{"compound": "clean TiSi2(001) with the C54 structure", "system": "reaction Mo(PhEt)2 → C16H19Mo* + H* (by C-H scission; Mo(PhEt)2 = bis(ethylbenzene)molybdenum), surface cell area 1.57 nm²", "method": "optB88-vdW//r²SCAN+rVV10", "remark": "not checked against measurements; a structure isn't fully relaxed; the slab has a lower form", "reaction energy from the separated reactants to the adsorbed products [eV]": -3.04}
{"compound": "amorphous SiO2 with 4.1 OH/nm²", "system": "reaction Co(CO)3(NO) → Co(CO)2(NO)* + CO, surface cell area 1.45 nm²", "method": "HSE06-D3(BJ)//r²SCAN+rVV10", "remark": "not checked against measurements; its electronic state is in doubt; one patch of a glass that a learned potential made; the slab has a lower form", "reaction energy from the separated reactants to the adsorbed products [eV]": 0.53, "overall reaction energy, separated reactants to separated products [eV]": 0.65, "reaction energy for desorption of the gaseous product [eV]": 0.12}